compound  space group  case  theory  formation energy [eV atom⁻¹]
cubic CsGaCl3  Pm-3m  started as P1  SevenNet-0 (machine-learned potential)  -1.47